When SrZn2In (space group F-43m) (keeping the SrMg2In lattice) is calculated with rSCAN, the mean density of states in a window of roughly ±0.2 eV centred on EF is 0.464 states/eV per atom.
We ran DFT-PBEsol on GdNi4In (space group F-43m) and found that its mean density of states in a window of roughly ±0.2 eV centred on EF is 0.678 states/eV per atom, its spin polarization near EF is 3.05 % and its highest spin moment of any atom is 6.910 μB.
When Ru2O3 (space group C2/c) (on the lattice of Nb2O3) is calculated with hybrid DFT (HSE06), the mean density of states in a window of roughly ±0.2 eV centred on EF is 0.143 states/eV per atom.
We ran v2-sregTM on Gd2MnFe2 (space group Immm) (under 7.5 GPa pressure) and found that its mean density of states in a window of roughly ±0.2 eV centred on EF is 0.974 states/eV per atom, its spin polarization near EF is 5.55 % and its highest spin moment of any atom is 6.951 μB.
We ran DFT (LDA) on NiCu3Ag2 (space group P-3m1) and found that its mean density of states in a window of roughly ±0.2 eV centred on EF is 0.444 states/eV per atom.
When NiCu2Al (space group F-43m) is calculated with r²SCAN+rVV10, the mean density of states in a window of roughly ±0.2 eV centred on EF is 0.380 states/eV per atom and the mean Fermi velocity ⟨vF⟩ is 8.481 10⁵ m/s.
When CoNiGe4 (space group R-3m) is calculated with AM05, the mean density of states in a window of roughly ±0.2 eV centred on EF is 0.346 states/eV per atom.
When Zr2SSe2Te (space group Cm) is calculated with GAM, the mean density of states in a window of roughly ±0.2 eV centred on EF is 0.093 states/eV per atom.
When Nb8Tl (space group Fmmm) is calculated with DFT (r2SCAN), the mean density of states in a window of roughly ±0.2 eV centred on EF is 0.916 states/eV per atom.
When Ge3Sn3C2 (space group Pmm2) is calculated with DFT (r2SCAN), the mean density of states in a window of roughly ±0.2 eV centred on EF is 0.218 states/eV per atom.
We ran WC on HfTi2 (space group P-62m) (keeping the HfZr2 lattice) and found that its mean density of states in a window of roughly ±0.2 eV centred on EF is 1.320 states/eV per atom.
When HfZrSi (space group P4/nmm) is calculated with HISS, the mean density of states in a window of roughly ±0.2 eV centred on EF is 0.522 states/eV per atom, the polycrystalline shear modulus in the Voigt-Reuss-Hill approximation is 66.82 GPa, the isotropic Young's modulus in the Voigt–Reuss–Hill (VRH) scheme is 171.2 GPa, the elastic stiffness c11 is 171.8 GPa, the elastic stiffness c12 is 97.80 GPa and the elastic stiffness c13 is 87.04 GPa.